First-principles data

FeVB₂ [Amm2] by PBE → frequency of the lowest Γ-point optical mode (negative values denote imaginary frequencies) 256.9 1/cm
Sb₆Se₂Te₇ [C2/m] by PET-OMat-S+D3(BJ) (machine-learned potential) → frequency of the lowest Γ-point optical mode (negative values denote imaginary frequencies) 52.00 1/cm
CoMnTaSc [P4mm] by PBEsol → frequency of the lowest Γ-point optical mode (negative values denote imaginary frequencies) 109.1 1/cm
W₃Ge₂Si₄ [Fmm2] by SevenNet-0 (machine-learned potential) → frequency of the lowest Γ-point optical mode (negative values denote imaginary frequencies) 67.63 1/cm
In₃NPAs [Cm] by PBE → frequency of the lowest Γ-point optical mode (negative values denote imaginary frequencies) 57.02 1/cm
ordered Ta₀.₅Nb₀.₅As₂ [Cm] by PBEsol → frequency of the lowest Γ-point optical mode (negative values denote imaginary frequencies) 128.0 1/cm
ordered Mg₀.₈Zn₀.₂O [Immm] by LDA → frequency of the lowest Γ-point optical mode (negative values denote imaginary frequencies) 146.4 1/cm, average high-frequency dielectric constant 3.446, directionally averaged long-wavelength refractive index 1.856
ordered InSe₀.₅S₀.₅ [P-3m1] by PBE+D3(BJ) → frequency of the lowest Γ-point optical mode (negative values denote imaginary frequencies) 19.82 1/cm
ordered AlAs₀.₅Sb₀.₅ [P3m1] by PET-OMAD-S (machine-learned potential) → frequency of the lowest Γ-point optical mode (negative values denote imaginary frequencies) 56.02 1/cm
ordered Sn₀.₅Si₀.₅C [P6₃mc] by PBE → frequency of the lowest Γ-point optical mode (negative values denote imaginary frequencies) 81.46 1/cm, average high-frequency dielectric constant 8.443
SnGe₂SeTe₂ [P3m1] by PBE → frequency of the lowest Γ-point optical mode (negative values denote imaginary frequencies) 49.12 1/cm
Al₄CoRh₂Ru [P4mm] by PET-OMat-S (machine-learned potential) → frequency of the lowest Γ-point optical mode (negative values denote imaginary frequencies) 95.97 1/cm
NiRuSi [P-62m] by PET-OMat-S (machine-learned potential) → frequency of the lowest Γ-point optical mode (negative values denote imaginary frequencies) 89.07 1/cm
HfZrN2 [P4/mmm] by PBE → frequency of the lowest Γ-point optical mode (negative values denote imaginary frequencies) 171.4 1/cm
ordered AlP₀.₅As₀.₅ [R3m] by PBE → frequency of the lowest Γ-point optical mode (negative values denote imaginary frequencies) 90.15 1/cm
AgAlSeTe [Cc] by PET-OMat-S (machine-learned potential) → frequency of the lowest Γ-point optical mode (negative values denote imaginary frequencies) 27.94 1/cm
MnWAs [P4/nmm] by MACE-MPA-0 (machine-learned potential) → frequency of the lowest Γ-point optical mode (negative values denote imaginary frequencies) 44.10 1/cm
Hg2SSe [P63mc] by PBE → frequency of the lowest Γ-point optical mode (negative values denote imaginary frequencies) 19.40 1/cm
Ni₃Co₂Fe [C2/m] by PET-OMat-S (machine-learned potential) → frequency of the lowest Γ-point optical mode (negative values denote imaginary frequencies) 130.9 1/cm
Ti₂NCl [P-6m2] by PBE → frequency of the lowest Γ-point optical mode (negative values denote imaginary frequencies) 200.8 1/cm
RuWO₄ [Cmmm] by PW91 → frequency of the lowest Γ-point optical mode (negative values denote imaginary frequencies) 120.5 1/cm
ZrCeO₂S₂ [R3m] by PBE+D3(BJ) → frequency of the lowest Γ-point optical mode (negative values denote imaginary frequencies) 88.60 1/cm
Ga₂CO [P3m1] by PBEsol → frequency of the lowest Γ-point optical mode (negative values denote imaginary frequencies) 112.4 1/cm
In₄AgNi [I422] by MACE-MPA-0 (machine-learned potential) → frequency of the lowest Γ-point optical mode (negative values denote imaginary frequencies) 50.49 1/cm
Al₂Ni₃Ti [P-3m1] by PET-OMat-S (machine-learned potential) → frequency of the lowest Γ-point optical mode (negative values denote imaginary frequencies) 97.20 1/cm
CrGeTe₂ [P-3m1] by PBE → frequency of the lowest Γ-point optical mode (negative values denote imaginary frequencies) 68.63 1/cm
ScLi₆Na [R-3m] by PET-OMat-S (machine-learned potential) → frequency of the lowest Γ-point optical mode (negative values denote imaginary frequencies) 76.16 1/cm
ordered In₀.₅Ga₀.₅Sb [P3m1] by PBEsol → frequency of the lowest Γ-point optical mode (negative values denote imaginary frequencies) 30.99 1/cm
Zr₄CAs₄ [I4/mmm] by PBEsol → frequency of the lowest Γ-point optical mode (negative values denote imaginary frequencies) -58.46 1/cm
Cu₅Au₂ [C2/m] by EAM (force field) (remark: doubtful: it relaxed to a cell whose proportions differ from the given one's by over 8%) → frequency of the lowest Γ-point optical mode (negative values denote imaginary frequencies) 66.44 1/cm
IrRuO₄ [P-42₁m] by MACE-MPA-0 (machine-learned potential) → frequency of the lowest Γ-point optical mode (negative values denote imaginary frequencies) 144.7 1/cm
Ni₂Pd [I4/mmm] by MACE-MPA-0 (machine-learned potential) → frequency of the lowest Γ-point optical mode (negative values denote imaginary frequencies) 135.3 1/cm